Calculated properties

* B2 MnPd in No. 221: BEEF-vdW density of states within about 0.4 eV of the Fermi level 0.627 states/eV per atom, largest spin moment on one atom 3.962 μB [measured: MnPd (CuAuI type, P4/mmm): ordered moment 4.4 μB (for Mn, 298 K, neutron diffraction)]
* TaMoSe4 in Pmma, P substituting for Se (next to 2 Mo and 1 Ta), 1 in 16: r2SCAN+D3(BJ) density of states within about 0.4 eV of the Fermi level 0.486 states/eV per atom
* BaAgZn2 in No. 160, neutral missing Zn atom (site 1 of 2), 32-atom supercell: r²SCAN density of states within about 0.4 eV of the Fermi level 0.570 states/eV per atom
* HfNiBi in No. 51: HSEsol (remark: doubtful: the average over energy may be far from the value at the Fermi level itself, and can even change the other way) density of states within about 0.4 eV of the Fermi level 0.451 states/eV per atom
* Ta10Nb2Ru3 in No. 8: r2SCAN+D3(BJ) density of states within about 0.4 eV of the Fermi level 0.612 states/eV per atom
* Ir2CuZn5 in No. 139: PBEsol (remark: doubtful) density of states within about 0.4 eV of the Fermi level 0.344 states/eV per atom
* MgLa4Zn in P4/mmm, neutral Zn vacancy, 24-atom cell: LDA density of states within about 0.4 eV of the Fermi level 1.212 states/eV per atom
* ZnSn2 in No. 225, neutral missing Sn atom, 24-atom supercell: r2SCAN+SOC (remark: doubtful) density of states within about 0.4 eV of the Fermi level 0.402 states/eV per atom
* L12 PtNi3 in No. 221, Sb substituting for Pt, site fraction 1/8: r²SCAN density of states within about 0.4 eV of the Fermi level 1.038 states/eV per atom, spin polarisation near the Fermi level -68.81 %, net spin moment of the cell 20.75 μB, largest spin moment on one atom 0.873 μB
* Sc8C3O in No. 166, neutral C self-interstitial, 48-atom supercell: optB86b-vdW density of states within about 0.4 eV of the Fermi level 0.662 states/eV per atom
* Cr12SnSi3 in No. 202: HSE06 density of states within about 0.4 eV of the Fermi level 0.451 states/eV per atom, energy of mixing from Cr3Si and Cr3Sn in the Pm-3n structure 5.738 meV/atom
* W3Mo13 in No. 38: r²SCAN density of states within about 0.4 eV of the Fermi level 0.593 states/eV per atom
* RuRh6Pd in No. 123: v2-sregTM density of states within about 0.4 eV of the Fermi level 1.251 states/eV per atom
* Y3IrAl3SnGe in No. 143, neutral missing Al atom, 27-atom supercell: rev-vdW-DF2 density of states within about 0.4 eV of the Fermi level 0.356 states/eV per atom
* LaPt4Zn6 in No. 187, neutral missing Pt atom (10-fold site), 33-atom supercell: r2SCAN+SOC density of states within about 0.4 eV of the Fermi level 0.356 states/eV per atom
* TiNb2Pt in P42/mmc, Hf substituting for Ti, 1 in 8: GAM density of states within about 0.4 eV of the Fermi level 0.959 states/eV per atom
* MoPd9Ag2 in No. 123: HSE06 density of states within about 0.4 eV of the Fermi level 0.626 states/eV per atom
* chromium gallium carbide MAX phase, Pb substituting for Ga, site fraction 1/8: r²SCAN (remark: doubtful) density of states within about 0.4 eV of the Fermi level 0.540 states/eV per atom, spin polarisation near the Fermi level 18.62 %, net spin moment of the cell 21.81 μB
* Sr3CaAl8 in No. 156, neutral missing Sr atom (next to 12 Al and 4 Sr), 36-atom supercell: PBEsol density of states within about 0.4 eV of the Fermi level 0.506 states/eV per atom
* BaPd2PAs in No. 139: r²SCAN density of states within about 0.4 eV of the Fermi level 0.376 states/eV per atom
* Ca2Ru3CoB4 in No. 115: r²SCAN density of states within about 0.4 eV of the Fermi level 0.423 states/eV per atom
* Y4RhAl in F-43m, Tl substituting for Al, 1 in 4: MS0 density of states within about 0.4 eV of the Fermi level 0.755 states/eV per atom
* CaMg5La2 in C2/m, neutral La vacancy, 32-atom cell: optB88-vdW density of states within about 0.4 eV of the Fermi level 0.816 states/eV per atom
* Ta3V3Nb in No. 148: LDA density of states within about 0.4 eV of the Fermi level 1.563 states/eV per atom
* MnCu3Al4 in No. 123, neutral missing Mn atom, 32-atom supercell: r2SCAN+rVV10 density of states within about 0.4 eV of the Fermi level 0.285 states/eV per atom, spin polarisation near the Fermi level -12.97 %, net spin moment of the cell 8.421 μB, largest spin moment on one atom 3.043 μB
* Ca7Pd2Au2 in No. 44: GAM density of states within about 0.4 eV of the Fermi level 0.566 states/eV per atom
* SrGaSi in No. 187, Zn substituting for Ga, site fraction 1/8: r²SCAN density of states within about 0.4 eV of the Fermi level 0.319 states/eV per atom
* CaCu3S3 in No. 148, Pb substituting for Ca, site fraction 1/4: LDA density of states within about 0.4 eV of the Fermi level 0.547 states/eV per atom
* Sc7RuN8 in P4/mmm, far pair: HSE06 density of states within about 0.4 eV of the Fermi level 0.077 states/eV per atom, spin polarisation near the Fermi level -89.82 %, net spin moment of the cell 2 μB, largest spin moment on one atom 0.759 μB
* WTiO4 in No. 119, F substituting for O (next to 2 Ti and 1 W), 25% F doping: r²SCAN density of states within about 0.4 eV of the Fermi level 0.299 states/eV per atom
* Cu4BiP10 in No. 160, neutral O at an interstitial site, 30-atom supercell: r²SCAN density of states within about 0.4 eV of the Fermi level 0.051 states/eV per atom
* La3ScZn4 in No. 123, Ti substituting for Sc, site fraction 1/4: PBEsol density of states within about 0.4 eV of the Fermi level 0.990 states/eV per atom